Computed values

BiPt₂TeBr₂ (Pmmm, no. 47) by r²SCAN+rVV10 => density 8.88 g/cm³, energy above competing phases 109 meV/atom, cohesive energy 3.78 eV/atom, states at Fermi level 0.16 per eV per atom
RbAu₃Se₂ (P-3m1, no. 164) by r2SCAN meta-GGA => electronic permittivity by r2SCAN 5.89
CsRb₄F₅ (C2/m, no. 12) by PET-MAD, harmonic (on a structure that the potential relaxed and DFT didn't) => lowest optical phonon at Γ (negative if imaginary) by a learned potential 33 cm⁻¹, highest phonon at Γ without the LO shift by a learned potential 236 cm⁻¹, lowest phonon among the waves that double the cell (negative if imaginary) by a learned potential 13 cm⁻¹, most imaginary phonon (negative, or 0 if there is none) by a learned potential 0 cm⁻¹, top of the phonon spectrum by a learned potential 264 cm⁻¹, mean phonon frequency by a learned potential 127 cm⁻¹
NbSeBr (R3m, no. 160) by r2SCAN meta-GGA => net moment 0.00 μB/atom